First-principles data

When a Ga atom (bonded to 4 O; 3.60 Å from the defect) at an O vacancy (charge +2; the missing O was bonded to 2 In and 2 Zn; nearest metals In at 2.0 Å, Zn at 2.5 Å, In at 2.6 Å, Zn at 3.1 Å and Zn at 3.3 Å) in low-density amorphous InGaZnO4 (5.53 g/cm³) is calculated with r2SCAN meta-GGA (remark: such values missed their lab check; a learned potential made the glass; includes a lasting rearrangement of the glass), the ⁷¹Ga QCC (C_Q) is 17.8 MHz and the EFG asymmetry parameter η is 0.25.